DFT results

Compound & Symmetry & Functional & Result \\
\hline
trigonal LiSrRuF$_{6}$ & P312 & DFT-r2SCAN & ⟨q$_{Bader}$⟩(Li) 0.92 e; ⟨q$_{Bader}$⟩(Sr) 1.75 e; ⟨q$_{Bader}$⟩(Ru) 1.80 e; ⟨q$_{Bader}$⟩(F) -0.75 e \\
V2CTe2 & P-3m1 & r²SCAN+rVV10 & ⟨q$_{Bader}$⟩(V) 1.32 e; ⟨q$_{Bader}$⟩(C) -1.79 e; ⟨q$_{Bader}$⟩(Te) -0.43 e \\
orthorhombic Mg$_{3}$ZnSn$_{3}$ & Cmmm & DFT-r2SCAN & ⟨q$_{Bader}$⟩(Mg) 1.50 e; ⟨q$_{Bader}$⟩(Zn) -1.08 e; ⟨q$_{Bader}$⟩(Sn) -1.14 e \\
monoclinic Cu$_{2}$GaTe$_{2}$Se & Cc & r²SCAN+rVV10 & ⟨q$_{Bader}$⟩(Cu) 0.27 e; ⟨q$_{Bader}$⟩(Ga) 0.83 e; ⟨q$_{Bader}$⟩(Te) -0.33 e; ⟨q$_{Bader}$⟩(Se) -0.70 e \\
orthorhombic Y$_{4}$RuSe$_{2}$ & Cmcm & r²SCAN+rVV10 & ⟨q$_{Bader}$⟩(Y) 1.49 e; ⟨q$_{Bader}$⟩(Ru) -2.83 e; ⟨q$_{Bader}$⟩(Se) -1.57 e \\
orthorhombic LaPd$_{3}$Al$_{2}$ & Cmcm & DFT-r2SCAN & ⟨q$_{Bader}$⟩(La) 1.62 e; ⟨q$_{Bader}$⟩(Pd) -1.63 e; ⟨q$_{Bader}$⟩(Al) 1.63 e \\
BiCuTe2 & P2/m & r²SCAN+rVV10 & ⟨q$_{Bader}$⟩(Bi) 0.80 e; ⟨q$_{Bader}$⟩(Cu) 0.23 e; ⟨q$_{Bader}$⟩(Te) -0.52 e \\
orthorhombic Ca$_{3}$Bi$_{4}$ & Cmcm & r²SCAN+rVV10 & ⟨q$_{Bader}$⟩(Ca) 1.38 e; ⟨q$_{Bader}$⟩(Bi) -1.04 e \\
monoclinic Li$_{4}$CrAsO$_{6}$ & C2 & r²SCAN+U & ⟨q$_{Bader}$⟩(Li) 0.90 e; ⟨q$_{Bader}$⟩(Cr) 1.83 e; ⟨q$_{Bader}$⟩(As) 2.80 e; ⟨q$_{Bader}$⟩(O) -1.37 e \\
Ag3SiSe4 & I-42m & r²SCAN+rVV10 & ⟨q$_{Bader}$⟩(Ag) 0.36 e; ⟨q$_{Bader}$⟩(Si) 2.20 e; ⟨q$_{Bader}$⟩(Se) -0.82 e \\
Mg4Al3 & P6/mmm & DFT-r2SCAN & ⟨q$_{Bader}$⟩(Al) -1.30 e \\
tetragonal BaRuAgP & P4/nmm & DFT-r2SCAN & ⟨q$_{Bader}$⟩(Ba) 1.25 e; ⟨q$_{Bader}$⟩(Ru) -0.14 e; ⟨q$_{Bader}$⟩(Ag) -0.43 e; ⟨q$_{Bader}$⟩(P) -0.68 e \\
hexagonal Sc$_{6}$CuSe$_{2}$ & P$\bar{6}$2m & DFT-r2SCAN & ⟨q$_{Bader}$⟩(Sc) 1.09 e; ⟨q$_{Bader}$⟩(Cu) -2.95 e; ⟨q$_{Bader}$⟩(Se) -1.80 e \\
tetragonal Sc$_{2}$Pt$_{9}$Zn & P4/mmm & DFT-r2SCAN & ⟨q$_{Bader}$⟩(Sc) 1.72 e; ⟨q$_{Bader}$⟩(Pt) -0.47 e; ⟨q$_{Bader}$⟩(Zn) 0.78 e \\
Mg3Pt12Al & P4/mmm & DFT-r2SCAN & ⟨q$_{Bader}$⟩(Mg) 1.66 e; ⟨q$_{Bader}$⟩(Pt) -0.60 e; ⟨q$_{Bader}$⟩(Al) 2.18 e \\
monoclinic La$_{6}$Rh$_{3}$Pd & P2$_{1}$/m & DFT-r2SCAN & ⟨q$_{Bader}$⟩(La) 1.19 e; ⟨q$_{Bader}$⟩(Rh) -1.83 e; ⟨q$_{Bader}$⟩(Pd) -1.62 e \\
orthorhombic Sc$_{2}$Rh$_{2}$Ga & Immm & DFT-r2SCAN & ⟨q$_{Bader}$⟩(Sc) 1.58 e; ⟨q$_{Bader}$⟩(Rh) -1.56 e; ⟨q$_{Bader}$⟩(Ga) -0.04 e \\
Co5Al2SiB2 & P4/mbm & DFT-r2SCAN & ⟨q$_{Bader}$⟩(Co) -0.69 e; ⟨q$_{Bader}$⟩(Al) 2.15 e; ⟨q$_{Bader}$⟩(Si) 0.37 e; ⟨q$_{Bader}$⟩(B) -0.61 e \\
monoclinic Li$_{2}$ZrSe$_{3}$ & C2/m & DFT-r2SCAN & ⟨q$_{Bader}$⟩(Li) 0.90 e; ⟨q$_{Bader}$⟩(Zr) 2.08 e; ⟨q$_{Bader}$⟩(Se) -1.30 e \\
rhombohedral CsYTe$_{3}$O$_{8}$ & R$\bar{3}$ & DFT-r2SCAN & ⟨q$_{Bader}$⟩(Cs) 0.89 e; ⟨q$_{Bader}$⟩(Y) 2.33 e; ⟨q$_{Bader}$⟩(Te) 2.35 e; ⟨q$_{Bader}$⟩(O) -1.29 e \\
orthorhombic NbNi$_{2}$Ir & Cmcm & DFT-r2SCAN & ⟨q$_{Bader}$⟩(Nb) 1.46 e; ⟨q$_{Bader}$⟩(Ni) -0.21 e; ⟨q$_{Bader}$⟩(Ir) -1.05 e \\
monoclinic Mg$_{3}$Au$_{4}$Zn$_{7}$ & C2/m & DFT-r2SCAN & ⟨q$_{Bader}$⟩(Mg) 1.60 e; ⟨q$_{Bader}$⟩(Au) -1.38 e; ⟨q$_{Bader}$⟩(Zn) 0.10 e \\
Ag3Au12Sb & P4/mmm & DFT-r2SCAN & ⟨q$_{Bader}$⟩(Ag) 0.30 e; ⟨q$_{Bader}$⟩(Au) -0.12 e; ⟨q$_{Bader}$⟩(Sb) 0.58 e \\
tetragonal TiTaRh$_{2}$ & P4/mmm & DFT-r2SCAN & ⟨q$_{Bader}$⟩(Ti) 1.38 e; ⟨q$_{Bader}$⟩(Ta) 1.11 e; ⟨q$_{Bader}$⟩(Rh) -1.25 e \\
SrCoOSe & P63mc & DFT-r2SCAN & ⟨q$_{Bader}$⟩(Sr) 1.57 e; ⟨q$_{Bader}$⟩(Co) 0.89 e; ⟨q$_{Bader}$⟩(O) -1.37 e; ⟨q$_{Bader}$⟩(Se) -1.09 e \\
monoclinic SrMgGe$_{2}$O$_{6}$ & C2/c & DFT-r2SCAN & ⟨q$_{Bader}$⟩(Sr) 1.66 e; ⟨q$_{Bader}$⟩(Mg) 1.77 e; ⟨q$_{Bader}$⟩(Ge) 2.45 e; ⟨q$_{Bader}$⟩(O) -1.39 e \\
monoclinic LaRuIn & C2/m & DFT-r2SCAN & ⟨q$_{Bader}$⟩(La) 1.30 e; ⟨q$_{Bader}$⟩(Ru) -1.10 e; ⟨q$_{Bader}$⟩(In) -0.20 e \\
BaIrO6Ti & #149 & DFT-r2SCAN & ⟨q$_{Bader}$⟩(Ba) 1.71 e; ⟨q$_{Bader}$⟩(Ti) 2.33 e; ⟨q$_{Bader}$⟩(Ir) 2.29 e; ⟨q$_{Bader}$⟩(O) -1.06 e \\
Pd6GeSi2 & P-62m & DFT-r2SCAN & ⟨q$_{Bader}$⟩(Pd) -0.33 e; ⟨q$_{Bader}$⟩(Ge) 0.43 e; ⟨q$_{Bader}$⟩(Si) 0.78 e \\
monoclinic Hf$_{2}$V$_{4}$Ge$_{3}$C$_{3}$ & C2/c & DFT-r2SCAN & ⟨q$_{Bader}$⟩(Hf) 1.75 e; ⟨q$_{Bader}$⟩(V) 1.25 e; ⟨q$_{Bader}$⟩(Ge) -0.92 e; ⟨q$_{Bader}$⟩(C) -1.92 e \\
tetragonal TbRhSi$_{3}$ & I4mm & DFT-r2SCAN & ⟨q$_{Bader}$⟩(Tb) 1.64 e; ⟨q$_{Bader}$⟩(Rh) -1.74 e; ⟨q$_{Bader}$⟩(Si) 0.03 e \\
Nb6RhIr & Pm-3 & DFT-r2SCAN & ⟨q$_{Bader}$⟩(Nb) 0.68 e; ⟨q$_{Bader}$⟩(Rh) -1.81 e; ⟨q$_{Bader}$⟩(Ir) -2.28 e \\